Simulation summary

compound & space group & system & method & remark & result \\
\hline
zero-bias MIM junction of FE ZrO2(001) (Pca2_1) with W(110) on both sides & - & 8 cation planes thick, bcc W strained to fit the film, abrupt single-domain model, polarization counted from cubic fluorite, with 1 O added for each outermost cation at its top interface & PBEsol on r²SCAN+rVV10 geometries & not checked against measurements & change in mean electron barrier of both interfaces on polarization reversal (Pup − P_down) -0.45 eV; energy asymmetry between the polar states, E(Pup) − E(P_down) -0.05 J m-2 \\
ferroelectric LN & - & Hf_Nb center & r²SCAN with HSE06 band edges & a further charge may be stable; this method missed its lab check & most positive stable charge state 1 e \\
sinoite (disilicon dinitride oxide) & - & (B_Si–Al_Si) defect complex, charge -1, spin 1/2, about C1 symmetry, nucleus: N with 3 Si at 1.72 to 1.74 Å, 2.85 Å from the atom with the most spin & PBEsol on HSE06 geometries & - & isotropic part of the nitrogen-14 hyperfine tensor 3.70 MHz; axial part b of the ¹⁴N hyperfine interaction (A∥ = a_iso + 2b) 2.09 MHz; CQ(¹⁴N) -1.95 MHz; net unpaired spin inside the atomic Voronoi polyhedron 0.040 electrons \\
amorphous ZrO2 on amorphous Al2O3 & - & O atom (bonded to 1 Al at 1.82 Å and 2 Zr at 2.08 to 2.13 Å; 2.5 Å from the defect's centre; at the interface) at an O vacancy (charge 0; 1.8 Å into the amorphous ZrO2 from the interface) in a stack & HSE06 ΔSCF & atoms' shifts narrowly missed their lab check; one small model of the interface & EB − ⟨EB⟩ for O 1s (average taken inside the amorphous ZrO2 without the defect) 0.25 eV \\
HfO2 & Pca21 & Sc on Hf's site next to interstitial H, charge 0, C1 symmetry, local vibrational mode: the 2nd highest of 3, a bend or wag of H across its bond to O & HSE06 at r²SCAN's lattice & - & harmonic vibrational frequency 914 cm⁻¹ \\
tetragonal PbTiO3 & P4mm & C on O's site, on the 2c site with 2 Ti neighbours at a mean 1.97 Å, with the pure elements as reservoirs & rev-vdW-DF2 with HSE06 band edges & not checked against measurements & formation energy with the Fermi level at midgap 6.80 eV; ground-state defect charge for EF − EV = Eg/2 4 e \\
non-crystalline Co35Al65 & - & melt-quenched, begun with parallel moments, atoms at rest, two spin channels in parallel & r²SCAN + Kubo-Greenwood on PBEsol geometries & the same calculation in PBEsol missed its lab check on glasses; spin mixing could raise it; this functional tends to overestimate metals' moments; a learned potential made the glass & residual electrical resistivity 233 micro-ohm cm \\
CHC(CH)O* dissociation into CHCO* and CH* on the Al/Ru-terminated RuAl(110) surface & - & - & rev-vdW-DF2 & - & breaking C–C bond length in the transition state 2.26 angstrom; magnitude of the imaginary frequency at the transition state in the rigid-slab approximation 269 cm⁻¹; net charge on the adsorbate at the saddle point (Bader partitioning) -1.38 e; E_ZPE(TS) − E_ZPE(IS) -0.07 eV \\
amorphous SiO2 with 4.1 OH per nm² & - & band of the O-H stretch of hydrogen-bonded OH bonded to Si (one mode per cell) at the reacting site after the step O-H* + (O)2Hf(NEtMe)2* → (O)3Hf(NEtMe)* + HNEtMe (earlier: Hf(NEtMe)4 binds at O-H and loses NEtMe as HNEtMe, then the grafted group loses NEtMe as HNEtMe to another O-H), 1.5 nm² cell & DFT (PBEsol) & one small patch, and a learned potential made the glass; the product may have lower forms & mean bond distance of the stretching bonds 0.989 angstrom \\
a 4-atom Mn cluster on monolayer MoTe2 & - & lowest form found, unreacted with the surface & DFT (PBEsol) & the same calculation in r2SCAN+rVV10 missed its lab check; an atom lies within the surface; includes the cost of raising sunken adatoms to the surface; rests on an intact structure that is metastable against reacting with the surface & average adatom–adatom binding energy per atom of the cluster, isolated-adatom reference (positive = attractive) -1.31 eV; energy required to detach a single atom from the cluster onto the bare surface as an isolated adatom -2.10 eV \\
amorphous In-Zn oxide (In:Zn = 2:1) & - & O atom (bonded to 4 In at 2.14 to 2.28 Å), defect-free, quenched sample 6 & LAK on r²SCAN geometries & such values missed their lab check; a learned potential made the glass & ¹⁷O NMR quadrupolar coupling parameter C_Q -2.57 MHz \\
rock-salt CaO with 8 Zn for Ca in 16 formula units & - & one quasi-random cell, stress-free & r²SCAN+rVV10 & not checked against measurements & formation energy from 0.5 CaO (rock salt) + 0.5 ZnO (wurtzite) 189.1 meV per formula unit \\
reaction AlH2(EtCp)* → AlH(EtCp)* + H* on Al/Co-terminated CoAl(110) & - & - & harmonic transition-state theory on rev-vdW-DF2 & this method missed its lab check on barriers; an adsorbate's ring lies on the surface, and has nearly left its metal & log10 of the forward rate coefficient in s⁻¹ at 200 °C 12.9; log10 of the forward rate coefficient in s⁻¹ at 300 °C 12.9; log10 of the forward rate coefficient in s⁻¹ at 400 °C 13.0; log10 of the reverse reaction rate per site in s⁻¹ at unit coverages and 300 °C 12.5 \\
amorphous gallium-zinc oxide (2:1 Ga:Zn) & - & Ga atom (bonded to 4 O; 2.69 Å from the defect) at interstitial H (charge +1; as a hydroxyl; nearest metals Ga at 2.3 Å, Ga at 2.6 Å, Ga at 2.7 Å, Ga at 3.1 Å and Ga at 3.3 Å) & r2SCAN meta-GGA & such values missed their lab check; a learned potential made the glass; includes a lasting rearrangement of the glass & C_Q (e²qQ/h) of ⁷¹Ga -12.4 MHz; EFG asymmetry parameter η 0.86 \\
reaction SiF3(CH2SiH3) + NH2OH → SiH3(CH3) + SiF3(ONH2) in aqueous solution & - & undissociated molecules at 1 mol/L in pure water, no explicit solvent & ωB97M-V/C-PCM//B3LYP-D4 & checked against only a few measurements & reaction free energy at 25 °C -68.4 kJ mol⁻¹ \\
amorphous HfO2 on an amorphous SiO2 substrate & - & added O atom (bonded to 1 O at 1.45 Å and 1 Si at 1.67 Å with an angle of 106°; 2.2 Å into the amorphous SiO2 from the interface) at interstitial O (charge 0; 2.2 Å into the amorphous SiO2 from the interface) in a stack & HSE06 hybrid DFT & one small model of the interface & IAO partial charge on O in the ground state -0.46 e \\